Computed values

| formula | space group | system | functional | remark | result |
|---|---|---|---|---|---|
| amorphous InGaZnO4 (cooled at 270 K/ps) | - | O atom (neighbours Ga at 1.89 Å (which has 4 O), Zn at 1.99 Å (4 O), Zn at 2.02 Å (4 O), Ga at 2.08 Å (5 O)), defect-free, quenched sample 8, 1 eV broadening, energy scale calibrated to ZnO's measured peak | r²SCAN with half a core hole | not checked against measurements; a learned potential made the glass | cross section at the 1st of 3 maxima in the O K-edge NEXAFS spectrum 1.22 Mb; cross section at the 2nd of 3 maxima in the O K-edge NEXAFS 0.94 Mb; σ_abs at the 3rd of 3 O K-edge peaks 0.81 Mb |
| amorphous In-Ga-Zn oxide (In:Ga:Zn = 2:1:3) | - | O atom (of a hydroxyl; neighbours In at 2.16 Å (which has 6 O), In at 2.22 Å (5 O), Zn at 2.28 Å (5 O); H at 0.964 Å; 0.96 Å from the defect) at interstitial H (charge +1; as a hydroxyl; nearest metals In at 2.7 Å, In at 2.8 Å, Zn at 2.8 Å, Zn at 2.8 Å and Ga at 3.1 Å) | r²SCAN | not checked against measurements; a learned potential made the glass; includes a lasting rearrangement of the glass; without the cell's charged background, about 0.2 eV higher per unit of positive charge; with the core hole its sign may differ | initial-state O 1s binding energy relative to the average for oxygen in the defect-free film 0.53 eV; initial-state O 1s core-level shift (CLS) from the same atom's binding energy in the pristine structure 0.97 eV |
| gaseous GaMe2(NHtBu) | - | name: (tert-butylamido)dimethylgallium | binary-encounter-Bethe (BEB) theory on G0W0 levels//ωB97X-D3(BJ) | not checked against measurements | total ionisation cross section σ_ion for 10 eV electrons 0.254 Å²; total ionisation cross section σ_ion for 12 eV electrons 0.961 Å²; total ionisation cross section σ_ion for 15 eV electrons 3.33 Å²; total ionisation cross section σ_ion for 20 eV electrons 8.87 Å²; total ionisation cross section σ_ion for 30 eV electrons 16.6 Å²; total ionisation cross section σ_ion for 50 eV electrons 22.8 Å² |
| wurtzite ZnO(101̄0) face after fluorination to 11.9 F atoms per nm² | - | surface Zn atom (bonded to 2 O and 2 F, and to O of the adsorbate; 1.0 Å below the adsorbate-free surface's top heavy atom) beside intact adsorbed RuO4, surface concentration Γ = 0.75 nm⁻² | HSE06 ΔSCF on r²SCAN+rVV10 geometries | its lab check passed, but had no case like this; the surface is metastable, as it has a lower form | XPS chemical shift of Zn 2p3/2 from the substrate component 0.12 eV |
| a single Cu adatom on Al(111) under 3% of biaxial tension | - | - | transition-state theory on PBEsol with r²SCAN+rVV10's prefactor | not checked against measurements; the prefactor is assumed, and may be tenfold off; only a scale, as the barrier is under 3 kT | exchange rate per path with a surface atom at 400 °C 2.1e+11 s⁻¹ |
| the gas-phase oxidative addition RhCp(CO) + H2S → RhHCp(SH)(CO) | - | - | transition-state theory with Eckart tunneling on r²SCAN-D4//ωB97X-D3(BJ) | the same calculation in ωB97M-V missed its lab check on rates; in ωB97M-V at 300 °C it's limited by collisions, so only an upper bound; overstated, as the saddle lies below the reactants; may be far slower at low pressure | log₁₀ of the second-order rate constant (cm³ molecule⁻¹ s⁻¹) in the infinite-pressure limit at 100 °C -9.4; log₁₀ of the second-order rate constant (cm³ molecule⁻¹ s⁻¹) in the infinite-pressure limit at 200 °C -9.3; log₁₀ of the second-order rate constant (cm³ molecule⁻¹ s⁻¹) in the infinite-pressure limit at 300 °C -9.3; log₁₀ of the second-order rate constant (cm³ molecule⁻¹ s⁻¹) in the infinite-pressure limit at 400 °C -9.3 |
| α-cristobalite SiO2(101) with 2.4 OSiMe3 and 2.4 OH per nm² | - | surface O atom (bonded to 2 Si, and to S of the adsorbate; 2.7 Å below the adsorbate-free surface's top heavy atom) beside adsorbed atomic S, coverage 0.61 per nm² | r²SCAN on r²SCAN+rVV10 geometries | one of several forms of this termination; at best metastable, as a reacted form is lower | O Bader charge (ground state) -1.45 e; O Bader charge (core-hole state, incl. hole charge) -0.89 e |
| ferroelectric orthorhombic HfO₂ | - | Ti–O complex (Ti_Hf–Oᵢ), charge -1, spin 1/2, about C1 symmetry, nucleus: Hf with 8 O at 2.05 to 2.39 Å, 4.37 Å from the atom with the most spin | HSE06 | this charge is never the stable one; the electron may be partly the host's own | integrated spin magnetization in the atom's Voronoi volume 0.011 electrons; net p-electron spin within the atom's projector augmented-wave sphere 0.001 electrons; d contribution to the site's PAW-sphere spin magnetisation 0.008 electrons |
| monoclinic Ga₂O₃ | - | Ba-for-Ga substitution (BaGa), Ga tetrahedral site, q = -1, defect density 1e20 cm⁻³, without phonon–carrier scattering, orientation-averaged | r²SCAN + T-matrix and Boltzmann transport | this method missed its lab check on dopants that give free carriers | LTC at 300 K with the defect modelled solely by its mass difference ΔM 17.2 W/(m·K) |
| O vacancy near the interface of SiO₂ on the ±c polar faces of 4H-SiC | - | 3.5 Å into the amorphous SiO2 from interface 1, the Si face, (0001), of 4H-SiC against SiO2, total charge 0, reaction: Si-Si + NH3 → Si-NH2 + H-Si | RPBE | one path at one site in one model; the bonds that change differ from those named; more than one step, with one saddle converged; not checked against measurements | forward activation energy 3.81 eV; backward barrier 3.72 eV |
| cubic Mo | Im3̄m, #229 | interstitial-substitutional C-P pair (P on the Mo site), supercell with 108 lattice sites | r²SCAN | not checked against measurements; the interaction reaches far, so further shells and periodic images may matter | E_bind for the most energetically favourable geometry found (positive if bound) 0.909 eV |
| Rh(111) with no preadsorbed species | - | band of the symmetric Rh-C stretch of CH3 bonded to two Rh (one mode per cell) at the reacting site after the step AlMe3 → AlMe2* + Me*, computational cell 1.0 nm² in area | r²SCAN+rVV10 | the product may have lower forms | mean length of the bonds involved in the stretch 2.134 Å; bond-projected interatomic force constant in Cartesian coordinates 5.6 eV/Å² |
| monoclinic ZrO2 | P21/c | Si on Zr's site, neutral, Si relaxed off the site, 1e20 defects/cm³, axes a < b < c | PBEsol (partly with r²SCAN force constants) + T-matrix and Boltzmann transport | the same calculation in r2SCAN missed its lab check; the host's anharmonic force constants fit less well than usual | κ_ph (∥ a, 300 K) 8.17 W/(m·K); lattice contribution to the thermal conductivity along [010] at 300 K 9.60 W/(m·K); κ_ph (⊥ ab, T = 300 K) 7.33 W/(m·K) |
| amorphous In-Ga-Zn oxide (In:Ga:Zn = 1:4:1) | - | Ga atom (bonded to 5 O at 1.84 to 2.03 Å), defect-free, quenched sample 4 | r²SCAN with semicore states | such values missed their lab check; a learned potential made the glass | ⁷¹Ga quadrupolar coupling constant C_Q -9.4 MHz |
| amorphous Ta3N5 | - | one Ar atom, at one cell's lowest site, centred 2.13 Å from the nearest atom of the undisturbed glass, closest contact Ar to N 2.63 Å | r²SCAN+rVV10 | not checked against measurements; a learned potential made the glass | insertion energy (from the gas phase, negative when bound) 1.40 eV; solution-energy zero-point correction ΔE_ZPE 0.03 eV |
| CH₃CH₂I* decomposition to CH₂CH₂I* and H* on the (111) face of iridium carrying 3.1 acetylacetonate groups per square nanometer | - | 1.61 nm² cell, acac: acetylacetonate | rev-vdW-DF2 | this method missed its lab check on clean surfaces' barriers; the layer has a lower arrangement that the search missed; the barrier may be too high, as the path starts above the reactants' lowest state; the layer rearranges into a higher form than its reference, and a lower one may exist; the search may have missed a lower arrangement of the layer; it binds differently on the clean surface; the clean surface's cell may differ in width | transition-state destabilization relative to the clean surface, both energies referenced to the gas (positive = less stable) 1.93 eV |
| RuH₂(PF₃)₄ + H → RuH(PF₃)₄ + H₂ reaction with all species adsorbed on Al/Ru-terminated RuAl(110) | - | - | r²SCAN+rVV10//rev-vdW-DF2 | this method puts whole depositions too far uphill; a pose with a barely broken bond is lower; the slab's lower magnetic state isn't used | energy of reaction with all species adsorbed separately -1.91 eV |
| interstitial H in amorphous In-Al oxide (In:Al = 2:1) | - | - | HSE06 (relaxed in HSE06) | a learned potential made the glass; not checked against measurements; in r2SCAN it would probably ionise first at some sites | σ of the lowest single-hop E_m over sites (H transfer from metal to metal, charge -1) 0.35 eV |
| rutile SnO₂ | - | S-for-O substitution (SO), charge +1, spin 1/2, about C2v symmetry, nucleus: Sn with 6 O at 2.04 to 2.08 Å, 4.85 Å from the atom with the most spin, mean of 4 alike | r²SCAN on HSE06 geometries | this charge is never the stable one; the isotropic part lacks core polarization | ¹¹⁹Sn isotropic hyperfine parameter 16.7 MHz; anisotropic part (A∥ − a)/2 of the ¹¹⁹Sn hyperfine interaction -1.31 MHz |
| gaseous W(OH)4 | - | name: tetrahydroxotungsten | binary-encounter-Bethe (BEB) theory on G0W0 levels//ωB97X-D3(BJ) | not checked against measurements | total ionisation cross section σ_ion for 8 eV electrons 0.251 Å²; total ionisation cross section σ_ion for 10 eV electrons 0.774 Å²; total ionisation cross section σ_ion for 12 eV electrons 1.27 Å²; total ionisation cross section σ_ion for 15 eV electrons 2.81 Å²; total ionisation cross section σ_ion for 20 eV electrons 5.64 Å²; total ionisation cross section σ_ion for 30 eV electrons 9.63 Å² |
| loss of one H atom from adsorbed CHCCHCHCHO to the Pt(111) surface, leaving CHCCHCHCO* and H* | - | - | RPBE//rev-vdW-DF2 | not checked against measurements | energy of reaction with all species adsorbed separately -0.81 eV |
| interstitial O atom in the subsurface layers of the Al/Co-terminated CoAl(110) slab | - | 3 O adatoms per cell (4.4 nm⁻²), the most weakly bound one moved to its preferred site between 2.15 and 4.3 Å deep while the rest remain adsorbed | rev-vdW-DF2 | magnetic, but relaxed without spin | h_O above the clean-surface top atomic plane -2.28 Å; shortest d(O–Co) 1.87 Å; shortest d(O–Al) 1.88 Å; r(O···O) to the closest other O in the layer 3.87 Å; partial charge on O from Bader analysis -1.58 e |
| Ru(0001) with one hcp-bound O atom per four top-layer Ru atoms (2×2 periodicity) | - | O atom (in C12H9Co2O6; bonded to C, and to Ru of the surface; O-C 1.28 Å, O-surface Ru 2.11 Å) of reacted dicobalt hexacarbonyl tert-butylacetylene (split into C12H9Co2O6 (on O and Ru) and H (on Ru)), surface concentration Γ = 0.57 nm⁻² | r²SCAN ΔSCF on r²SCAN+rVV10 geometries | not checked against measurements; other products may be lower | ΔE_B(O 1s) + Φ(adsorbate-free surface), relative to gaseous Co2(CO)6(HC≡CtBu), O bonded to C -3.78 eV; initial-state part of the O 1s shift (relative to O bonded to C in gaseous CCTBA, after adding the adsorbate-free surface's work function) -1.28 eV; final-state (screening) part of the O 1s shift (relative to O bonded to C in gaseous CCTBA, after adding the adsorbate-free surface's work function) -2.50 eV |
| aqueous-phase reaction of HF, aided by H₃O⁺, with the silicon nitride model compound Si(NHSiH₃)₂(NH₂)-NH₂ to break the Si–N bond | - | 1 M pre-complexed etchant, +3 explicit H2O, associative route | LC-ωPBE-D3(BJ)/SMD//B3LYP-D4 | this method missed its lab check; rough, as its top isn't a saddle; ωB97M-V's Si-N barriers are far below those from measured etch rates | base-10 logarithm of the per-bond Eyring rate in s⁻¹ at 25 °C and a pre-associated etchant concentration of 1 mol L⁻¹ 5.6 |